Simulation summary

Formula & Symmetry & System & Method & Remark & Result \\
\hline
ordered Hf$_{0.5}$Zr$_{0.5}$O$_{2}$ & Pc & W$_{Hf}$–Sc$_{Hf}$ pair, polar orthorhombic phase, Hf and Zr in alternate (001) planes, charge +1, atom: W with 7 O at 1.81 to 2.21 Å, part of the defect & r2SCAN meta-GGA & - & ground-state Bader charge of W 3.04 e \\
the gas-phase oxidative addition CuCp + CH3OH → CuH(CH3O)Cp & - & - & PBE0-D3(BJ)//ωB97X-D3(BJ) & the same calculation in ωB97M-V missed its lab check on transition metals' reaction enthalpies; a species has a lower, rearranged form & Δ$_{r}$H(298 K) 57.6 kJ mol⁻¹ \\
cleavage of AlCl3F* into AlCl3* + F* on a D0₂₃ ZrAl3(110) slab terminated by Al & - & - & RPBE//rev-vdW-DF2 & - & forward barrier E$_{a}$,fwd, referenced to the adsorbed reactant 0.09 eV \\
tetragonal SrTiO3 & I4/mcm & Ag on Ti's site, net spin 2 μB at charge -1 and 1 μB at charge -2 & HISS & depends on the cell's size; may include a distortion of the host itself; such values missed their lab check & E(q = -1, R$_{eq}$ of q = -2) − E(q = -1, R$_{eq}$ of q = -1) 1.11 eV; Huang–Rhys factor for lattice relaxation after the charge-state change -2 → -1, evaluated in charge state -1 40; effective mode energy in charge state -1, one-dimensional -1/-2 configuration coordinate 22 meV; E(q = -2, R$_{eq}$ of q = -1) − E(q = -2, R$_{eq}$ of q = -2) 1.16 eV; Huang–Rhys factor for lattice relaxation after the charge-state change -1 → -2, evaluated in charge state -2 42; effective mode energy in charge state -2, one-dimensional -1/-2 configuration coordinate 22 meV \\
polar orthorhombic (Pca21) ZrO2 with Al on 6.25% of the cation sites, Si on 3.12% of the cation sites and compensating vacancies on 1.56% of the O sites & - & stress-free, one quasi-random Zr29Al2SiO63 cell, uniform polarization reversal with oxygen crossing the cation planes, through Pbcm & DFT (PBEsol) & the same calculation in r2SCAN+rVV10 missed its lab check; the polar phase is strongly distorted; real films switch at far lower fields & intrinsic coercive field from the maximum slope of the switching path, forward 14.2 MV/cm; intrinsic E$_{c}$ from the steepest slope of the path (backward) 29.2 MV/cm \\
Si$_{0.5}$Ge$_{0.5}$(100)-(2×1), with one Cl on each dimer atom & - & etch step (*Ge)2(*GeCl)SiCl + Cl(g) → (*Ge)(*GeCl)SiCl2 + *Ge• (Cl• breaking the Si-Ge back bond, from the Si side), initial first coordination shell of one Si: Cl at 2.04 Å and Ge at 2.38, 2.39, 2.46 Å, in-plane cell area 1.22 nm² & HSE06-D3(BJ)//r2SCAN+rVV10 & not checked against measurements; a structure isn't fully relaxed; its electronic state is in doubt; one random arrangement of the alloy; without the halogen atom's spin-orbit coupling & E(product) − E(separated reactants) -1.53 eV \\
hafnon (hafnium silicate) & - & Co$_{Hf}$, charge +1, spin 3, about C1 symmetry, nucleus: O with 1 Si at 1.63 Å, 1 Co at 1.97 Å and 1 Hf at 2.25 Å, 1.97 Å from the atom with the most spin & DD-PBE0 on HSE06 geometries & a lower, rearranged state exists; the ground state is unsure; the sign means little, as η is near 1 & e²qQ/h for ¹⁷O -3.12 MHz \\
the transition state for diffusion of F into the Sc-terminated ScSi(010) surface & - & axes c < a < b, the most weakly bound atom of an adsorbed layer of 10.3 F atoms/nm² (6 per cell), with the others left on the surface, between its most stable site on the surface and that up to 2.15 Å deep & rev-vdW-DF2 & the saddle leads to a state with another adatom moved & vertical offset of F above the highest atoms of the clean substrate 0.30 angstrom; closest fluorine–scandium contact distance 1.83 angstrom; distance from F to its nearest F neighbor in the adlayer 2.77 angstrom; q$_{Bader}$(F) -0.72 e \\